Calculations on the (010) surface of B2AsP in Pmc21 with r2SCAN+rVV10 yield an ionization potential of 4.8 eV.
Calculations on the neodymium selenide NdSe2 in P2_1/c with r2SCAN+rVV10 yield a V/N of 25 Å³/atom.
With DFT-r2SCAN, we obtain for the manganese cobalt arsenide Mn2Co3As in P6_3/mmc an E_form of -0.2 eV per atom.
With DFT-r2SCAN, we obtain for intermetallic Ir2Ga in Pm a mean E_vac for a set of vacancies of 1.05 eV.
Calculations on MgInAsTe in P3m1 with r2SCAN+rVV10 yield an E_form of -0.7 eV per atom.
With r2SCAN+U, we obtain for the yttrium copper oxide YCu2O4 in C2/c an E_form of -1.9 eV per atom.
Calculations on Ca2SrSiO5 in P2_1/c with DFT-r2SCAN yield a shear modulus G of 47 GPa and an E-modulus of 114 GPa.
With r2SCAN+rVV10, we obtain for the (100) surface of Sr(NO3)2 in P21/c a surface energy γ of 0.3 J/m2.